Simulation summary

transition-state theory on r²SCAN+rVV10 gives the reaction Ru(EtCp)(NC4H4) → Ru(EtCp)* + NC4H4* (Ru(EtCp)(NC4H4) = (ethylcyclopentadienyl)(pyrrolyl)ruthenium) on bare Pt(111) (1.07 nm² cell, gas at 10 Pa) (remark: this method missed its lab check on sticking probabilities; a lower, reacted state exists; its electronic state is in doubt; with estimated vibrations) a log10 of the forward prefactor in s⁻¹ at 250 °C, with the adsorbed state as the initial state of 13.2 and a log10 of the rate constant from the adsorbed state in s⁻¹ at 250 °C of 7.6.
transition-state theory on r²SCAN+rVV10 predicts that the reaction O-H* + CoCp2 → O-Co(C5H5)* + CpH (CoCp2 = bis(cyclopentadienyl)cobalt) on disordered RuO2 layer on Ru(0001), with 3.8 OH per nm² (a model of ruthenium's native oxide) (1.57 nm² cell, gas at 10 Pa) (remark: this method missed its lab check on sticking probabilities; crowded by its periodic images; one patch of a glass that a learned potential made; the adsorbed molecule is an ion) has a log10 of the forward prefactor in s⁻¹ at 250 °C, with the adsorbed state as the initial state of 13.2 and a log10 of the rate constant from the adsorbed state in s⁻¹ at 250 °C of -6.9.
transition-state theory on r²SCAN+rVV10 predicts that the reaction O-H* + HfCl4 → O-HfCl3* + HCl at a full inhibitor layer of butanethiol (bound by BuSH + OH* → C4H9S* + H2O; 5.7 per nm²), less one molecule per cell, on wurtzite CoO(0001) with 5.7 bridging OH per nm² (a model of cobalt's native oxide) (1.40 nm² cell, gas at 10 Pa) (remark: not checked against measurements; from a constrained structure, not a true saddle; the top may be a constrained point on the way into the layer; with estimated vibrations) has a log10 of the forward prefactor in s⁻¹ at 250 °C, with the adsorbed state as the initial state of 13.5 and a log10 of the rate constant from the adsorbed state in s⁻¹ at 250 °C of 1.3.
transition-state theory on r²SCAN+rVV10 gives the reaction HfCp(NMe2)3 → Hf(NMe2)3* + C5H5* (HfCp(NMe2)3 = (cyclopentadienyl)tris(dimethylamido)hafnium) on clean tungsten-terminated WC(0001) (0.88 nm² slab cell, gas phase at 10 Pa) (remark: this method missed its lab check on sticking probabilities; a higher saddle may lie on the way; crowded by its periodic images; with estimated vibrations) a log10 of the forward prefactor in s⁻¹ at 250 °C, with the adsorbed state as the initial state of 13.0 and a log10 of the rate constant from the adsorbed state in s⁻¹ at 250 °C of -1.2.
transition-state theory on r²SCAN+rVV10 gives the reaction Ru(PhEt)(Et-chd) → Ru(PhEt)* + Et-chd* (Ru(PhEt)(Et-chd) = (1-ethyl-1,4-cyclohexadiene)(ethylbenzene)ruthenium) at a full inhibitor layer of trimethoxy(propyl)silane (bound by Si(nPr)(OMe)3 → SiC5H13O2* + CH3O*; 1.7 per nm²), less one molecule per cell, on bare TiN(100) (1.78 nm² cell, gas at 10 Pa) (remark: not checked against measurements; from a constrained structure, not a true saddle; the top may be a constrained point on the way into the layer; with estimated vibrations) a log10 of the forward prefactor in s⁻¹ at 250 °C, with the adsorbed state as the initial state of 13.9, a log10 of the rate constant from the adsorbed state in s⁻¹ at 250 °C of 2.9, a log10(k_rev/s⁻¹) at 250 °C of -6.5 and a log10 of the reaction probability at 250 °C of -5.8.
transition-state theory on r²SCAN+rVV10 gives the reaction Hf(NMe2)4 → Hf(NMe2)3* + NMe2* (Hf(NMe2)4 = tetrakis(dimethylamido)hafnium) at a full inhibitor layer of aniline (bound by aniline → C6H6N* + ½ H2; 3.9 per nm²), less one molecule per cell, on bare cubic TaN(100), distorted (1.54 nm² slab cell, gas phase at 10 Pa) (remark: not checked against measurements; a structure isn't fully relaxed; an upper limit; from a constrained structure, not a true saddle; its electronic state is in doubt; the ideal slab's distortion is peculiar to this cell; the true top may be higher; with estimated vibrations) a log10 of the forward prefactor in s⁻¹ at 250 °C, with the adsorbed state as the initial state of 8.4 and a log10 of the rate constant from the adsorbed state in s⁻¹ at 250 °C of -24.2.
transition-state theory on r²SCAN+rVV10 gives the reaction Ru(cymene)(chd) → Ru(cymene)* + chd (Ru(cymene)(chd) = (1,3-cyclohexadiene)(p-cymene)ruthenium) on amorphous Al2O3 with 7.2 OH/nm² (1.11 nm² slab cell, gas phase at 10 Pa) (remark: this method missed its lab check on sticking probabilities; a lower path may exist; crowded by its periodic images; includes a surface proton's move; one patch of a glass that a learned potential made; the products lie above the transition state; the saddle may be that of another motion; the slab has a lower form) a log10 of the forward prefactor in s⁻¹ at 250 °C, with the adsorbed state as the initial state of 12.1 and a log10 of the rate constant from the adsorbed state in s⁻¹ at 250 °C of -1.5.
transition-state theory on r²SCAN+rVV10 gives the reaction [C4H9S]* + Ta(NtBu)(NMe2)3 → NMe2* + [C4H9S]Ta(NtBu)(NMe2)2 (Ta(NtBu)(NMe2)3 = (tert-butylimido)tris(dimethylamido)tantalum) at a full inhibitor layer of butanethiol (bound by BuSH → C4H9S* + ½ H2; 5.7 per nm²), less one molecule per cell, on bare ruthenium(0001) (1.57 nm² slab cell, gas phase at 10 Pa) (remark: not checked against measurements; from a constrained structure, not a true saddle; with estimated vibrations) a log10 of the forward prefactor in s⁻¹ at 250 °C, with the adsorbed state as the initial state of 9.3 and a log10 of the rate constant from the adsorbed state in s⁻¹ at 250 °C of -36.6.